{"formula": "InGaZnO4 (amorphous, low density, 5.53 g/cm³)", "case": "Zn atom (bonded to 4 O; 3.68 Å from the defect) at interstitial H (charge +1; as a hydroxyl; nearest metals In at 2.5 Å, Zn at 2.6 Å, Zn at 2.8 Å, Ga at 2.9 Å and Zn at 3.2 Å)", "xc": "DFT (r2SCAN)", "remark": "not checked against measurements; a learned potential made the glass; without the cell's charged background, about 0.2 eV higher per unit of positive charge; with the core hole its sign may differ", "initial-state chemical shift of the Zn 1s binding energy from its mean in the defect-free film [eV]": -0.03, "initial-state Zn 1s core-level shift (CLS) from the same atom's binding energy in the pristine structure [eV]": -0.14}